First-principles data

When BaCo4TiO7 in F-43m is calculated with r2SCAN+U, the V/N is 12 Å³ per atom. We ran r2SCAN+rVV10 on Hg3Te2At2 in I212121 and found that its V/N is 37 Å³ per atom. When MnVO(PO4) in #15 is calculated with r2SCAN meta-GGA, the V/N is 11 Å³ per atom. We ran r2SCAN meta-GGA on CaBe2AsP in #156 and found that its V/N is 17 Å³ per atom. When Na2LiSb in #63 is calculated with GGA-PBE, the V/N is 27 Å³ per atom. When ScMnRh2 in #225 is calculated with r2SCAN+rVV10, the V/N is 15 Å³ per atom. We ran r2SCAN meta-GGA on TlEuS2 in #166 and found that its V/N is 27 Å³ per atom. We ran GGA-PBE on CuB3S4 in #11 and found that its V/N is 15 Å³ per atom.